[r2SCAN] Mg₈Ga₃Sn₃ (P1̄, No. 2): average Bader volume of Mg = 8.7 Å^3, average Bader volume of Ga = 30.5 Å^3, average Bader volume of Sn = 46.2 Å^3
[r2SCAN] Rb2AmO4 (I4/mmm): average Bader volume of Rb = 25.8 Å^3, average Bader volume of Am = 13.6 Å^3, average Bader volume of O = 15.8 Å^3
[r2SCAN+rVV10] KRuBr₅ (P1̄, No. 2): average Bader volume of K = 22.0 Å^3, average Bader volume of Ru = 14.2 Å^3, average Bader volume of Br = 33.1 Å^3
[r2SCAN] NbCo₂Zn (P4/mmm, No. 123): average Bader volume of Nb = 13.4 Å^3, average Bader volume of Co = 13.4 Å^3, average Bader volume of Zn = 12.4 Å^3
[r2SCAN] FrF₅ (C2/c, No. 15): average Bader volume of Fr = 38.6 Å^3, average Bader volume of F = 14.4 Å^3
[r2SCAN+U] Tl₂HgNpI₆ (R3, No. 146): average Bader volume of Tl = 34.6 Å^3, average Bader volume of Hg = 47.3 Å^3, average Bader volume of Np = 21.4 Å^3, average Bader volume of I = 53.0 Å^3
[r2SCAN] Pd₅ZnAl₆ (P2/m, No. 10): average Bader volume of Pd = 22.4 Å^3, average Bader volume of Zn = 16.4 Å^3, average Bader volume of Al = 7.1 Å^3
[r2SCAN+rVV10] Na₂CuAuTe₂ (P6̄m2, No. 187): average Bader volume of Na = 9.9 Å^3, average Bader volume of Cu = 20.5 Å^3, average Bader volume of Au = 29.6 Å^3, average Bader volume of Te = 39.2 Å^3
[r2SCAN] La₅Pd₂Al (I4/mcm, No. 140): average Bader volume of La = 27.3 Å^3, average Bader volume of Pd = 29.3 Å^3, average Bader volume of Al = 37.2 Å^3
[r2SCAN] Ir₂HfAl (P4/mmm, No. 123): average Bader volume of Ir = 22.6 Å^3, average Bader volume of Hf = 11.3 Å^3, average Bader volume of Al = 5.7 Å^3
[r2SCAN+rVV10] RbLa₂Br₇ (Cmmm, No. 65): average Bader volume of Rb = 33.2 Å^3, average Bader volume of La = 21.1 Å^3, average Bader volume of Br = 41.1 Å^3
[r2SCAN] La3Pt4Al7 (C2/m): average Bader volume of La = 20.7 Å^3, average Bader volume of Pt = 33.2 Å^3, average Bader volume of Al = 11.5 Å^3
[r2SCAN+rVV10] C₉H₁₇B₁₀NO (P1̄, No. 2): average Bader volume of C = 10.2 Å^3, average Bader volume of H = 9.1 Å^3, average Bader volume of B = 6.0 Å^3, average Bader volume of O = 18.3 Å^3, average Bader volume of N = 13.7 Å^3
[r2SCAN] Na₂Au₂Zn (Immm, No. 71): average Bader volume of Na = 9.9 Å^3, average Bader volume of Au = 33.0 Å^3, average Bader volume of Zn = 21.6 Å^3
[r2SCAN+rVV10] SrIrSb₂ (Cmcm, No. 63): average Bader volume of Sr = 19.9 Å^3, average Bader volume of Ir = 25.6 Å^3, average Bader volume of Sb = 28.7 Å^3
[r2SCAN] yttrium digermanate (C2/m, No. 12): average Bader volume of Y = 13.2 Å^3, average Bader volume of Ge = 7.5 Å^3, average Bader volume of O = 16.2 Å^3
[r2SCAN+rVV10] Sr₄Bi₃ (I4̄3d, No. 220): average Bader volume of Sr = 22.1 Å^3, average Bader volume of Bi = 56.5 Å^3
[r2SCAN] Mn₅Ge₃ (I4/mcm, No. 140): average Bader volume of Mn = 12.4 Å^3, average Bader volume of Ge = 18.6 Å^3
[r2SCAN] CaCu₄P₂ (P4₂/mnm, No. 136): average Bader volume of Ca = 12.2 Å^3, average Bader volume of Cu = 12.3 Å^3, average Bader volume of P = 19.0 Å^3
[r2SCAN] barium calcium tungsten oxide (R3̄, No. 148): average Bader volume of Ba = 22.9 Å^3, average Bader volume of Ca = 10.9 Å^3, average Bader volume of W = 8.4 Å^3, average Bader volume of O = 13.9 Å^3
[r2SCAN+rVV10] LiTl₄Pa₃Se₈ (R3̄m, No. 166): average Bader volume of Li = 4.2 Å^3, average Bader volume of Tl = 30.7 Å^3, average Bader volume of Pa = 21.6 Å^3, average Bader volume of Se = 33.4 Å^3
[r2SCAN+rVV10] Cs₄InBr₇ (C2, No. 5): average Bader volume of Cs = 40.1 Å^3, average Bader volume of In = 17.5 Å^3, average Bader volume of Br = 42.8 Å^3
[r2SCAN+rVV10] Tl6BrCl5 (C2/m): average Bader volume of Tl = 32.2 Å^3, average Bader volume of Br = 38.3 Å^3, average Bader volume of Cl = 32.4 Å^3
[r2SCAN] Sc₂Cu₄Zn₃ (C2/m, No. 12): average Bader volume of Sc = 10.7 Å^3, average Bader volume of Cu = 15.8 Å^3, average Bader volume of Zn = 15.3 Å^3